compound  system  method  remark  activation energy from the adsorbed state [eV]  transition-state level, with the zero of energy at the separated reactants [eV]
dehydrated surface of amorphous SiO2 bearing strained, exposed Si centers and 1.4 free OH groups per square nanometer  reaction BuSH → SBu* + H* (by S-H scission, opening one of the surface's Si-O bonds; BuSH = butanethiol), 1.45 nm² cell  optB88-vdW//r2SCAN+rVV10  r2SCAN+rVV10 missed its lab check on barriers; one patch of a glass that a learned potential made; the slab has a lower form  0.48  -0.87